DFT results

formula  case  functional  remark  relative Gibbs energy of TS4 (hydrogen transfer, 25 °C, separated reactants taken as zero) [kJ/mol]  ΔG of adduct intermediate IM4 with respect to the separate reactants at 25 °C [kJ/mol]  G_rel (TS5, H transfer, 25 °C, zero at separated reactants) [kJ/mol]  relative free energy ΔG of the adduct IM5 at 25 °C (separated reactants taken as zero) [kJ/mol]  Gibbs free energy of TS6 (Si-N bond cleavage) relative to the separated reactants at 25 °C [kJ/mol]  relative free energy of the product complex (PC) at 25 °C, with the sum of the isolated reactants set to zero [kJ/mol]
aqueous cleavage of the Si-N bond of Si(NH2)3-NHSiH3 (a cluster model of silicon nitride) by water (helped by NH4⁺)  associative pathway, 3 additional explicit waters, etchant concentration 1 mol/L  ωB97M-V/C-PCM//B3LYP-D4  this method missed its lab check  34.3  26.7  40.6  19.8  27.2  -62.4